Calculated properties

- MgNiSc4O8 (F-43m): PET-OMat-S (machine-learned potential) K_0 143 GPa
- orthorhombic Mn2Fe2N (Cmmm), [001] axis strained uniaxially by -0.75%: optB88-vdW net magnetization 1.3 Bohr magnetons per atom